With r2SCAN meta-GGA, we obtain for TiVB4 (P6/mmm) a formation energy from the elements of -0.94 eV/atom.